Computed values

Calculations on a surface Si atom (bonded to 3 O, and to N of the adsorbate; 1.5 Å below the adsorbate-free surface's top heavy atom) beside reacted atomic N (turned into CH3N (with CH3 from the slab, on Si)) on am-SiO<sub>2</sub> with a surface concentration of 4.1 Si-CH<sub>3</sub> moieties per nm² (at a coverage of 0.69/nm²) with r²SCAN+rVV10 (remark: one small patch, and a learned potential made the glass; other products may be lower) yield a distance from Si to its nearest bonded O neighbour of 1.62 Å, a Si-O bond length (max) of 1.66 Å and a substrate–adsorbate bond distance d(Si–N) of 1.71 Å. Calculations on the Ta<sub>Hf</sub>–N<sub>O</sub> center in HfO<sub>2</sub> [Pca2<sub>1</sub>, orthorhombic] (charge +1, spin 1/2, on the O site with 3 Hf at a mean 2.10 Å, about C1 symmetry, nucleus: Ta with 1 N at 2.00 Å and 6 O at 2.02 to 2.15 Å, part of the defect, 2.0 Å from the atom with the most spin) with DD-PBE0 on HSE06 geometries (remark: transition-metal guests' couplings missed their lab check; the PAW potential made test molecules' isotropic parts too large; the electron may be partly the host's own; the isotropic part lacks core polarization) yield an isotropic hyperfine coupling constant of ¹⁸¹Ta of -78.4 MHz. Calculations on a surface O atom (bonded to 2 H and Al; donating 2 H bonds to O; 0.3 Å below the adsorbate-free surface's top heavy atom) beside intact adsorbed acetylacetone (enol) on hydroxyl-covered α-Al<sub>2</sub>O<sub>3</sub>(0001) bearing 5.1 bridging and 5.1 terminal OH per nm² (at a coverage of 0.73/nm²) with r²SCAN on r²SCAN+rVV10 geometries (remark: a bond of the surface opens) yield an initial-state Bader charge of O (no core hole) of -1.36 e and a final-state Bader charge of O, including the core-hole charge of -0.89 e.